DFT results

4H-SiC(1-100) with an overlayer of SiO2, Si atom (bonded to 4 O at 1.58 to 1.80 Å; 2.6 Å from the defect's centre; 3.8 Å into the amorphous SiO2 from the interface) at an O vacancy (charge +2; 5.4 Å into the amorphous SiO2 from the interface) in a stack by HSE06 ΔSCF (remark: atoms' shifts narrowly missed their lab check; one small model of the interface; the frozen core made Si's shifts 12% too large in test molecules; includes this model's interface dipole) => Si 2p binding energy shift with respect to the average in the interior of defect-free 4H-SiC 4.85 eV
silicon-I, nearest-neighbor Bi_Si–Pt_Si pair, charge +1, atom: Si with 1 Pt at 2.34 Å and 3 Si at 2.35 to 2.38 Å, 2.3 Å from the defect by HSE06 ΔSCF on r²SCAN geometries (remark: such values missed their lab check; the ground state's spin is unsure; one k-point can split like atoms by about 0.3 eV; the frozen core may make Si's shifts 10 to 20% too large; less sure, as charge may have moved towards the hole) => EB(Si 2p) − EB(Si 2p, perfect crystal) 0.59 eV
SiO2 on (110) silicon, Si atom (bonded to 1 H at 1.59 Å and 3 Si at 2.32 to 2.34 Å; bonded to the added H; 6.4 Å into the Si from the interface) at interstitial H (charge +1; 7.8 Å into the Si from the interface) in a stack by HSE06 ΔSCF (remark: atoms' shifts narrowly missed their lab check; one small model of the interface; the frozen core made Si's shifts 12% too large in test molecules) => Si 2p BE shift (zero at the mean line inside defect-free Si) 1.12 eV
4H-silicon carbide, nearest-neighbor Cl_C–O_i pair, 4H polytype, charge -1, on the C site with 4 Si at 1.89 Å, atom: Si with 3 C at 1.86 Å, 1 Cl at 2.31 Å and 2 Si at 2.45 to 2.46 Å, 2.3 Å from the defect by HSE06 ΔSCF on r²SCAN geometries (remark: such values missed their lab check; the frozen core may make Si's shifts 10 to 20% too large) => Si 2p core-level shift relative to the same site in the perfect crystal -1.65 eV, Si 2p XPS chemical shift vs. the mean of all silicon sites in the defect-free crystal -1.63 eV